Simulation summary

When a C dangling bond (backed by three Si) with added OH near the interface of SiO2 on the polar faces of 4H-SiC (1.0 Å inside 4H-SiC from interface 2, SiO2/4H-SiC on the (000-1) C face) is calculated with DFT (r2SCAN) (remark: one site in one model; shallow levels aren't counted; a lower structure may be missing), the stable charge across the gap of 4H-SiC is 0.00 e.
When the etch step *MoBr + *Br → MoBr2(g) (the Mo is an adatom, and takes Br from the terrace) on Mo(110) with a terrace Br coverage of 3.6 nm⁻² (simulation cell with a 1.12 nm² cross-section parallel to the surface) is calculated with rev-vdW-DF2//r²SCAN+rVV10 (remark: not checked against measurements; the open-shell product is less sure), the overall barrier (largest rise from any state to a later one, desorption included) is 6.28 eV.